Simulation summary

* AgPt5Sc6 in Immm: DFT (r2SCAN) wavelength of the dip in R(λ) 430 nm, R at the reflectance dip 18 %
* Ga2Ru4MgSc in P4/mmm: DFT (r2SCAN) wavelength of the dip in R(λ) 570 nm, R at the reflectance dip 35 %
* RuMo4V5 in P4/mmm: DFT (r2SCAN) wavelength of the dip in R(λ) 420 nm, R at the reflectance dip 57 %
* GaAgSc in C2/m: DFT (r2SCAN) wavelength of the dip in R(λ) 440 nm, R at the reflectance dip 40 %
* CuTlSe2 in I-42d: DFT (r2SCAN) wavelength of the dip in R(λ) 400 nm, R at the reflectance dip 16 %
* SrLaCu4 in Pmmm: DFT (r2SCAN) wavelength of the dip in R(λ) 540 nm, R at the reflectance dip 46 %
* D019 Ti3In in P63/mmc: DFT (r2SCAN) wavelength of the dip in R(λ) 550 nm, R at the reflectance dip 49 %
* AlIr2ZrLa in I-4m2: DFT (r2SCAN) wavelength of the dip in R(λ) 630 nm, R at the reflectance dip 45 %
* ZnYSi in P6_3/mmc: DFT (r2SCAN) wavelength of the dip in R(λ) 400 nm, R at the reflectance dip 38 %
* VRu2Ge in P4/mmm: DFT (r2SCAN) wavelength of the dip in R(λ) 700 nm, R at the reflectance dip 55 %
* Mg6ScLa2 in P6/mmm: DFT (r2SCAN) wavelength of the dip in R(λ) 630 nm, R at the reflectance dip 64 %
* Pt9Ta2Mg in P4/mmm: DFT (r2SCAN) wavelength of the dip in R(λ) 720 nm, R at the reflectance dip 55 %
* AuRhHf2 in P4/mmm: DFT (r2SCAN) wavelength of the dip in R(λ) 440 nm, R at the reflectance dip 27 %
* Al3CuTi3Ge2 in P-62m: DFT (r2SCAN) wavelength of the dip in R(λ) 570 nm, R at the reflectance dip 46 %
* Ir2RhZr4 in R-3m: DFT (r2SCAN) wavelength of the dip in R(λ) 480 nm, R at the reflectance dip 40 %
* CuFe3Zr3Ge2 in P-62m: DFT (r2SCAN) wavelength of the dip in R(λ) 670 nm, R at the reflectance dip 48 %